Computed values

Ba2HgGa2O6 (R-3m) by PBEsol → effective mass of electrons 0.21 m0
rhombohedral InAl$_4$N$_5$ (R-3m) by LDA (VWN) → effective mass of electrons 0.47 m0